| compound | symmetry | method | direction-averaged resistivity scaling figure of merit (ρ0λ) [10⁻¹⁶ Ω m²] | (ρλ)_ab [10⁻¹⁶ Ω m²] | ρλ along the c-axis [10⁻¹⁶ Ω m²] | isotropic Poisson ratio (VRH) | polycrystalline P-wave velocity [km s⁻¹] | S-wave velocity of the polycrystalline material [km s⁻¹] |
|---|---|---|---|---|---|---|---|---|
| SrNi2Al | R-3m | GGA-PBEsol | 12.16 | 8.835 | 49.31 | 0.300 | 4.738 | 2.533 |
| LaLuSbTe | R3m | GGA-PBEsol | 19.95 | 20.98 | 18.18 | 0.278 | 3.719 | 2.063 |
| SnCuTi2 | P4/mmm | GGA-PBEsol | 9.129 | 7.964 | 12.90 | 0.315 | 5.309 | 2.760 |
| AgPtRhNb | I-4m2 | GGA-PBEsol | 12.08 | 14.45 | 9.095 | 0.322 | 5.210 | 2.671 |